{"formula": "C₄H₂BN", "sg": "R3m, #160", "xc": "G0W0 with the Wannier-Mott model (from r²SCAN)", "remark": "with the binding by the Wannier-Mott model", "energy of the lowest-lying direct excitonic state at the G₀W₀+BSE level [eV]": 5.19}
{"formula": "AgO₆VW", "sg": "P1̄, #2", "xc": "G0W0 with the Bethe-Salpeter equation (from r²SCAN)", "energy of the lowest-lying direct excitonic state at the G₀W₀+BSE level [eV]": 2.18}